Crystal & Symmetry & System & Theory & Remark & Result \\
\hline
CuFeSiS$_4$ & I$\bar{4}$ & - & DFT-r2SCAN & - & formation energy -0.6 eV per atom \\
NiBe(010) & Cmcm & sites: 2 & RPA, on RPBE's structures & - & RPA adsorption energy of H -0.56 eV; RPA adsorption energy of CO -0.82 eV; atomic hydrogen adsorption energy minus CO adsorption energy within the random-phase approximation (RPA) 0.25 eV \\
Cs$_2$BeI$_4$ & C2/m & - & r2SCAN+rVV10 & - & magnetic moment 0.0 Bohr magnetons per atom \\
Ti2GeO6 & P42/mnm & neutral O vacancy & DFT-r2SCAN & unsure & change in net magnetic moment per vacancy 0.00 μ_B \\
ScHfSb & I4/mmm & - & DFT-r2SCAN & - & magnetic moment 0.0 Bohr magnetons per atom \\
Na$_2$BiSbSe$_4$ & P2/m & - & r2SCAN+rVV10 & - & ρ$_{calc}$ 5.55 g/cm³; signed distance to the hull of all other phases (positive above) 13 meV atom⁻¹; E$_{coh}$ per atom 3.09 eV per atom \\
Zn$_2$Mo$_3$O$_8$ & P6$_3$mc & - & r2SCAN for the defects, against the other code's G0W0 band edges & - & p-type pinning level above the G0W0 valence band edge 0.82 eV; E$_{CBM}$(G0W0) − E$_F$ at the n-type doping limit -0.29 eV \\
Al3TeS2 & Cm & - & HSEsol & - & computed minimum vertical gap between the valence and conduction bands 2.24 eV; computed band gap in the presence of spin-orbit coupling 2.16 eV; ρ$_{calc}$ 2.96 g/cm³; signed distance to the hull of all other phases (positive above) 43 meV atom⁻¹ \\
Sc$_6$InGa & P$\bar{6}$m2 & - & DFT-r2SCAN & - & G 43 GPa; Young modulus 106 GPa \\
Ge$_2$Ru$_3$O$_{10}$ & Cmmm & - & DFT-r2SCAN & - & bulk modulus 259 GPa \\
In3Al3SiS8 & P-1 & - & r2SCAN+rVV10 & - & elongation of the equilibrium morphology 1.06; Wulff shape flatness 3.5; percentage area of the main crystallographic form in the equilibrium habit 62 %; mean specific surface energy of the Wulff polyhedron 0.24 J/m2; formation energy E$_f$ of 5 nm NPs -0.824 eV per atom \\
NaLaTe$_2$ & R$\bar{3}$m & - & r2SCAN+rVV10 & - & magnetic moment 0.0 Bohr magnetons per atom \\
CaCu$_2$O$_4$ & Ccce & - & DFT-r2SCAN & - & magnetic moment 0.0 Bohr magnetons per atom \\
BaLaYSnOS & P4/nmm & - & r2SCAN+rVV10 & - & ρ$_{calc}$ 5.45 g/cm³; signed distance to the hull of all other phases (positive above) 94 meV atom⁻¹; E$_{coh}$ per atom 5.55 eV per atom; density of states at the Fermi energy 0.15 per eV per atom \\
Ca$_4$WSb$_4$O$_{13}$ & P4/m & - & r2SCAN+rVV10 & - & ρ$_{calc}$ 4.61 g/cm³; signed distance to the hull of all other phases (positive above) 185 meV atom⁻¹; E$_{coh}$ per atom 5.23 eV per atom \\
Zr$_{36}$Ni$_{11}$N$_{12}$Po & Pmm2 & compare: mixture & RPBE against the same mixture relaxed again & - & energy above the competing-phase mixture (RPBE) 26 meV atom⁻¹ \\
MgCrO$_4$ & Cmcm & - & r2SCAN+U & - & computed energy gap 2.7 eV \\
ScZrTi$_2$N$_4$ & R$\bar{3}$m & - & DFT-r2SCAN & - & magnetic moment 0.0 Bohr magnetons per atom \\
NbMo$_6$S$_8$ & P1 & - & DFT-PBEsol & - & formation energy -0.8 eV per atom \\
PuB$_6$O$_{12}$ & R$\bar{3}$ & - & r2SCAN+rVV10 & - & formation energy -2.5 eV per atom \\
Mn2Co3Ge & P-3m1 & (0001) surface & DFT-r2SCAN & - & surface energy per unit area 2.3 J/m2 \\
LiAs$_3$O$_8$(101) & P2$_1$/c & - & DFT-r2SCAN & - & surface energy per unit area 0.8 J/m2 \\
gamma′-Ni3Al & Pm-3m & (110) surface & DFT-r2SCAN & - & surface energy per unit area 2.5 J/m2 \\
Ca$_3$WO$_6$ & R$\bar{3}$ & - & DFT-r2SCAN & - & magnetic moment 0.0 Bohr magnetons per atom \\